Calculations on the C interstitial (C_{i}) in monoclinic hafnium dioxide (spin-polarized, total moment 0 μB at charge state +4 and 1 μB at charge state +3, not the lowest-energy structure but a metastable one at charge state +4) with HISS (remark: one charge is never the lowest (negative U); the host also self-traps holes; such barriers missed their lab check, and real ones can be far lower) yield a height of the crossing point above the initial-state minimum in the configuration coordinate diagram, hole capture at q = +3 of 0.05 eV and a nonradiative hole capture barrier in the Marcus approximation, charge state +3 before capture of 0.05 eV.